{"compound": "TiPt4Se8Te2", "space_group": "P3m1", "system": "neutral Se-on-Pt antisite (site 3 of 4), 45-atom cell, from the pure elements", "method": "r²SCAN", "remark": "doubtful: it includes the strain energy of another functional's geometry", "formation energy E_f [eV]": 2.2}
{"compound": "As2SSe2", "space_group": "P-1", "system": "neutral Li in an interstitial position (Li_i), relative to the pure elements, supercell of 50 atoms", "method": "rVV10", "formation energy E_f [eV]": -1.4}
{"compound": "Ba2NbO6Ti", "space_group": "Fm-3m", "system": "neutral H in an interstitial position (H_i), relative to the pure elements, supercell of 30 atoms", "method": "r²SCAN", "formation energy E_f [eV]": 1.9}
{"compound": "CSi9Sn2", "space_group": "P3m1", "system": "neutral Si vacancy (VSi) (site 1 of 9), relative to the pure elements, supercell of 36 atoms", "method": "HSE06", "remark": "doubtful: it includes the strain energy of another functional's geometry", "formation energy E_f [eV]": 1.3}
{"compound": "CoRuSi3V", "space_group": "R3m", "system": "neutral vanadium self-interstitial, relative to the pure elements, supercell of 24 atoms", "method": "rev-vdW-DF2", "remark": "doubtful: it includes the strain energy of another functional's geometry", "formation energy E_f [eV]": -1.4}
{"compound": "Hg3S2Se", "space_group": "Cm", "system": "neutral Se vacancy, 36-atom cell, from the pure elements", "method": "r2SCAN+SOC", "remark": "doubtful: it includes the strain energy of another functional's geometry", "formation energy E_f [eV]": 1.7}
{"compound": "ordered W0.75Mo0.25Ru3", "space_group": "Pmm2", "system": "neutral Ru on the W site (RuW) (site 1 of 3), relative to the pure elements, supercell of 32 atoms", "method": "HSE06", "remark": "doubtful: it includes the strain energy of another functional's geometry", "formation energy E_f [eV]": 0.1}
{"compound": "Mg14NiSn", "space_group": "Amm2", "system": "neutral Mg vacancy (VMg) (site 1 of 7), relative to the pure elements, supercell of 32 atoms", "method": "r2SCAN+rVV10", "formation energy E_f [eV]": 0.9}
{"compound": "CaCrH6Na", "space_group": "F-43m", "system": "neutral Ca vacancy (VCa), relative to the pure elements, supercell of 36 atoms", "method": "HSE06", "remark": "doubtful: it includes the strain energy of another functional's geometry", "formation energy E_f [eV]": 7.6}
{"compound": "LaPd2Sc", "space_group": "P4/mmm", "system": "neutral La on the Pd site (LaPd), relative to the pure elements, supercell of 32 atoms", "method": "PBEsol", "formation energy E_f [eV]": 2.2}
{"compound": "C2MgO6Sn", "space_group": "R-3", "system": "neutral C vacancy (VC), relative to the pure elements, supercell of 40 atoms", "method": "HSE06", "formation energy E_f [eV]": 5.7}
{"compound": "Ag5SnSe6", "space_group": "C2/m", "system": "neutral Se-on-Ag antisite (site 3 of 3), 36-atom cell, from the pure elements", "method": "PET-OMAD-S (machine-learned potential)", "formation energy E_f [eV]": 0.2}
{"compound": "La2Cu4Ga3Sn", "space_group": "P-4m2", "system": "neutral Cu-on-Ga antisite (4-fold site), 30-atom cell, from the pure elements", "method": "r²SCAN", "remark": "doubtful", "formation energy E_f [eV]": 0.8}
{"compound": "alpha-B2CaH8", "space_group": "Fddd", "system": "neutral B vacancy (VB), relative to the pure elements, supercell of 44 atoms", "method": "AM05", "remark": "doubtful: it includes the strain energy of another functional's geometry", "formation energy E_f [eV]": 2.9}
{"compound": "Rh4SbSn3", "space_group": "Pm", "system": "neutral B in an interstitial position (B_i), relative to the pure elements, supercell of 32 atoms", "method": "PBEsol", "formation energy E_f [eV]": 0.6}
{"compound": "Al3In3P4Sb2", "space_group": "P1", "system": "neutral In vacancy (VIn) (next to 3 P and 1 Sb), relative to the pure elements, supercell of 48 atoms", "method": "r²SCAN", "remark": "doubtful", "formation energy E_f [eV]": 2.5}
{"compound": "CoHfSi2Zr", "space_group": "C2/m", "system": "neutral C in an interstitial position (C_i), relative to the pure elements, supercell of 30 atoms", "method": "LDA", "remark": "doubtful: it includes the strain energy of another functional's geometry", "formation energy E_f [eV]": 0.6}
{"compound": "BiIn2Ni6Sb", "space_group": "P-6m2", "system": "neutral C in an interstitial position (C_i), relative to the pure elements, supercell of 30 atoms", "method": "mBEEF", "remark": "doubtful: it includes the strain energy of another functional's geometry", "formation energy E_f [eV]": 1.1}
{"compound": "Zr3NiAuCuAl3", "space_group": "P3", "system": "neutral B interstitial, 27-atom cell, from the pure elements", "method": "PBEsol", "formation energy E_f [eV]": 0.6}
{"compound": "B2BaGa2O7", "space_group": "Cmcm", "system": "neutral Ga vacancy (VGa), relative to the pure elements, supercell of 24 atoms", "method": "LDA", "remark": "doubtful: it includes the strain energy of another functional's geometry", "formation energy E_f [eV]": 10.9}
{"compound": "Mg6Sn2Sr", "space_group": "P4/mmm", "system": "neutral Mg vacancy (VMg) (site 3 of 3), relative to the pure elements, supercell of 36 atoms", "method": "HSE06", "remark": "doubtful: it includes the strain energy of another functional's geometry", "formation energy E_f [eV]": 0.8}
{"compound": "Ga5In3Se7Te", "space_group": "P3m1", "system": "neutral Ga vacancy (VGa) (site 1 of 5), relative to the pure elements, supercell of 48 atoms", "method": "BEEF-vdW", "remark": "doubtful: it includes the strain energy of another functional's geometry", "formation energy E_f [eV]": 2.6}
{"compound": "Mg2Rh2Sr", "space_group": "P4/mbm", "system": "neutral Sr vacancy (VSr), relative to the pure elements, supercell of 30 atoms", "method": "SevenNet-l3i5 (machine-learned potential)", "formation energy E_f [eV]": 0.3}
{"compound": "Al5As5InSb", "space_group": "Pm", "system": "neutral Sb self-interstitial (Sb_i), relative to the pure elements, supercell of 24 atoms", "method": "HSE06", "remark": "doubtful: it includes the strain energy of another functional's geometry", "formation energy E_f [eV]": 3.8}